{"formula": "gaseous GeCl3(NHtBu)", "case": "name: (tert-butylamino)trichlorogermane", "xc": "binary-encounter-Bethe (BEB) theory on Hartree-Fock orbitals with an ωB97M-V threshold", "remark": "not checked against measurements", "total electron impact ionisation cross-section at 10 eV [Å²]": 0.0706, "total electron impact ionisation cross-section at 12 eV [Å²]": 0.333, "total electron impact ionisation cross-section at 15 eV [Å²]": 2.04, "total electron impact ionisation cross-section at 20 eV [Å²]": 7.44, "total electron impact ionisation cross-section at 30 eV [Å²]": 15.4, "total electron impact ionisation cross-section at 50 eV [Å²]": 22.2}
{"formula": "wurtzite aluminium nitride", "sg": "P6₃mc", "case": "point defect Crᵢ", "xc": "r2SCAN with HSE06 band edges", "remark": "a lower state may be missing; an unsure finite-size correction; such peaks were too low in GaN", "vertical emission energy for radiative hole capture by the +1 state [eV]": 2.15}
{"formula": "the gas-phase ligand exchange MoOCl4 + Si2H6 → MoH(O)Cl3 + SiH3SiH2Cl", "xc": "transition-state theory with Eckart tunneling on PW6B95-D3(BJ)//ωB97X-D3(BJ)", "remark": "not checked against measurements; part of the path wasn't followed, so the barrier may be higher", "log₁₀[k∞(100 °C)/(cm³ molec⁻¹ s⁻¹)]": -23.6, "log₁₀[k∞(200 °C)/(cm³ molec⁻¹ s⁻¹)]": -21.6, "log₁₀[k∞(300 °C)/(cm³ molec⁻¹ s⁻¹)]": -20.3, "log₁₀[k∞(400 °C)/(cm³ molec⁻¹ s⁻¹)]": -19.4}
{"formula": "180° DW on (314̄0) in wurtzite-type BN", "case": "IDB* structure, kink-kink separation 3.5 cells, kink-mediated wall motion using the existing kinks, ε_biax = -4% (⊥ polar axis)", "xc": "r2SCAN+rVV10", "remark": "not checked against measurements; the path didn't fully converge", "domain-wall sideways-motion barrier per unit area (entire wall advancing one step) [mJ/m²]": 509.2, "activationless field for motion of the whole domain wall at 0 K [MV/cm]": 66}
{"formula": "aqueous cleavage of the Hf-O bond of Hf(OH)3-OTi(OH)3 (a cluster model of doped or mixed HfO2) by H3PO4", "case": "3 extra explicit H2O, [etchant] = 1 M, incoming ligand coordinates to the metal first", "xc": "ωB97M-V/C-PCM//B3LYP-D4", "remark": "this method missed its lab check; the metal has fewer neighbors than in many solids, so may react far more easily than its film; the metal may hold too few waters; ωB97M-V's barriers on metals are below measured ones; forms with a further bridge, which can be much lower, were left out", "free energy of activation ΔG_act (25 °C, max. rise from reactants or any prior minimum) [kJ/mol]": 117.1, "log10 of the reaction rate per bond in 1/s from the Eyring equation at 25 °C with 1 M etchant": -7.7}
{"formula": "a Ga dangling bond (backed by three N) near the interface of SiO2 on the polar faces of Al0.25Ga0.75N", "case": "0.6 Å into the Al0.25Ga0.75N from interface 1, the metal face, (0001), of Al0.25Ga0.75N against SiO2", "xc": "TASK", "remark": "one site in one model; the same calculation in HSE06 failed its lab check on Si and SiC", "trap energy ET − EV for the +1/0 transition, with respect to the Al₀.₂₅Ga₀.₇₅N valence band [eV]": 2.51, "trap energy ET − EV for the 0/-1 transition, with respect to the Al₀.₂₅Ga₀.₇₅N valence band [eV]": 3.61}
{"formula": "SiH adsorbed on Co/Si-terminated CoSi₂(110)", "case": "supercell area of 1.21 nm²", "xc": "rev-vdW-DF2", "remark": "not checked against measurements; at best metastable in rev-vdW-DF2", "mean energy of formation per adsorbate from SiH₄(g) and H₂(g) at 12.4 per nm² [eV]": -0.53, "mean energy of formation per adsorbate from SiH₄(g) and H₂(g) at 13.2 per nm² [eV]": -0.42, "mean energy of formation per adsorbate from SiH₄(g) and H₂(g) at 14.0 per nm² [eV]": -0.35}
{"formula": "MgAg2Zn", "sg": "Fm-3m", "xc": "r2SCAN + SOC", "remark": "not checked against measurements", "(ħω_p)² [eV²]": 79.1}
{"formula": "W (110), bare", "case": "reaction HfCl4 → HfCl3* + Cl* at a full inhibitor layer of ethanol (bound by EtOH → C2H5O* + ½ H2; 6.7 per nm²), less one molecule per cell,, cell footprint 1.48 nm², gas pressure set to 10 Pa", "xc": "transition-state theory on optB88-vdW//r2SCAN+rVV10", "remark": "not checked against measurements; from a constrained structure, not a true saddle; the inhibitors move aside, over an unknown barrier; the reference layer relaxed to a lower form; the top may be a constrained point on the way into the layer; with estimated vibrations", "base-10 logarithm of the per-site net rate in s⁻¹ at 150 °C, assuming no competing reactions": -4.2, "base-10 logarithm of the per-site net rate in s⁻¹ at 250 °C, assuming no competing reactions": -3.8, "base-10 logarithm of the per-site net rate in s⁻¹ at 350 °C, assuming no competing reactions": -5.2}
{"formula": "zinc-blende InP", "sg": "F-43m", "case": "interstitial Li, charge +1, no free-carrier scattering, 1e20 defects/cm³", "xc": "PBEsol (partly with r2SCAN force constants) + T-matrix and Boltzmann transport", "remark": "the same calculation in r2SCAN missed its lab check on dopants that give free carriers; the defect's scattering is probably a little low", "mean phonon relaxation rate due to defect scattering at 0.5 THz [ns⁻¹]": 0.014, "mean phonon relaxation rate due to defect scattering at 1 THz [ns⁻¹]": 0.44, "mean phonon relaxation rate due to defect scattering at 1.5 THz [ns⁻¹]": 7.3, "mean phonon relaxation rate due to defect scattering at 2 THz [ns⁻¹]": 46, "mean phonon relaxation rate due to defect scattering at 3 THz [ns⁻¹]": 11}
{"formula": "CCHCHC(O)CHC(a) → CCHCHCCHC(a) + O(a) on the Rh(111) facet", "xc": "r2SCAN+rVV10//rev-vdW-DF2", "remark": "not checked against measurements; the slab's lower magnetic state isn't used", "reaction energy with each species adsorbed separately [eV]": -0.38}
{"formula": "amorphous In-Ga-O with In:Ga = 3:1", "case": "O atom (bonded to 3 In at 2.03 to 2.07 Å), defect-free, melt-quenched sample 2", "xc": "LAK on r2SCAN geometries", "remark": "such values missed their lab check; a learned potential made the glass", "¹⁷O quadrupole coupling C_Q (eQV_zz/h) [MHz]": 4.92}
{"formula": "wurtzite AlN with In on 8.33% of the cation sites and La on 8.33% of the cation sites", "case": "stress-free, one quasi-random Al40In4La4N48 cell, single domain", "xc": "r2SCAN+rVV10", "remark": "this method missed its lab check", "piezo coefficient d33 [pm/V]": 6.3, "piezo coefficient d31 [pm/V]": -2.7, "piezo coefficient d15 [pm/V]": -5.4, "effective piezoelectric coefficient d33,f of a clamped film along c [pm/V]": 4.51}
{"formula": "CH₄ adspecies on the Si termination of Mo₅Si₃(110)", "xc": "detailed balance with unit sticking on optB88-vdW//rev-vdW-DF2", "remark": "the same calculation in rev-vdW-DF2 missed its lab check on binding energies", "base-10 logarithm of the desorption rate constant in s⁻¹ at 200 °C": 10.7, "base-10 logarithm of the desorption rate constant in s⁻¹ at 300 °C": 10.9, "base-10 logarithm of the desorption rate constant in s⁻¹ at 400 °C": 10.9}
{"formula": "orthorhombic antipolar Hf₀.₅Zr₀.₅O₂ (space group No. 61, Pbca) containing titanium on 3.12% of its cation sites", "case": "unstressed, disorder represented by a single Zr₁₆Hf₁₅TiO₆₄ quasirandom cell", "xc": "r2SCAN+rVV10", "remark": "not checked against measurements", "shortest pseudocubic lattice parameter [Å]": 5.002, "length of the middle pseudocubic axis [Å]": 5.058, "longest pseudocubic lattice parameter [Å]": 5.232}
{"formula": "gaseous AgCp⁻", "case": "doublet, anion of: (cyclopentadienyl)silver", "xc": "ωB97X-D3(BJ)", "min. Ag-C distance (centre to ligand) [Å]": 2.437, "maximum centre-to-ligand Ag–C distance [Å]": 3.186}